freestanding Al2O3 thin film with (001) surfaces and 6 cation layers derived from the bulk θ structure (C2/m), indexed on a 11.8 × 2.9 × 5.6 Å cell, at -2% biaxial strain, bare by one-shot HSE06 on r2SCAN+rVV10 orbitals and geometries (remark: not checked against measurements; the k-mesh can miss a band edge) -> depth of the bulk conduction band minimum below the mean vacuum level of the two faces 1.24 eV
the reaction SiBr2N(CH3)2* → N(CH3)2* + SiBr2* on Si-terminated NbSi2(10-12) by rev-vdW-DF2 -> stretched N-Si bond length in the TS geometry (bond breaking) 3.00 Å, absolute value of the transition-state imaginary frequency, frozen slab 35 cm⁻¹, Bader charge on the adsorbate in the transition state (net) -0.90 e, change in forward activation energy on including zero-point energy -0.05 eV
wurtzite Al0.67Sc0.33N with Be on 6.25% of the cation sites and compensating vacancies on 2.08% of the N sites, stress-free, one quasi-random Al29Sc16Be3N47 cell by r2SCAN+rVV10 -> crystallographic density 3.315 g/cm^3, effective polar optical phonon frequency in the plane normal to c 576 cm⁻¹, effective polar phonon frequency along c 487 cm⁻¹
beta-gallium oxide (C2/m), Mg–H complex (Mg_Ga–H_i), charge 0, at a 6-fold site of Ga, C1 symmetry, atom: the defect's H, with 1 O as neighbours by DFT (r2SCAN) -> single-atom spring constant k_max along the stiffest direction with all other atoms clamped 41.8 eV/Å², on-site force constant along the intermediate principal axis (all other atoms fixed) 4.63 eV/Å², on-site force constant along the softest direction (all other atoms fixed) 1.45 eV/Å², EZP(H) − EZP(D) in the harmonic approximation 90 meV
Ru (P63/mmc), free-standing 1.07 nm thick (0001) film, 5 atomic layers by DFT (r2SCAN) (remark: this method missed its lab check on elements' work functions) -> work function Φ 4.93 eV
otherwise H-passivated (111) surface of Si, band of the antisymmetric deformation of GeH3 bonded to Si (2 modes per cell) at the reacting site after the step GeH4(g) → GeH3* + H* (at two neighbouring top atoms (bare Si and bare Si)), 1.2 nm² cell by rev-vdW-DF2 (remark: the product may have lower forms) -> intensity-weighted harmonic frequency ΣI_iω_i/ΣI_i 848 cm⁻¹
TS of the silylation MoO2F2(g) + Si2H6(g) → MoO2(SiH3)F(g) + SiH3F(g), singlet path by ωB97X-D3(BJ) -> interatomic distance R(Si-F) of the incipient bond 1.90 Å, Mayer bond order (MBO) of the Si–F bond being formed 0.52
rock-salt tantalum carbide by rev-vdW-DF2 (remark: not checked against measurements) -> formation free energy at 200 °C including harmonic vibrational contributions -0.681 eV atom⁻¹, formation free energy at 300 °C including harmonic vibrational contributions -0.680 eV atom⁻¹, formation free energy at 400 °C including harmonic vibrational contributions -0.679 eV atom⁻¹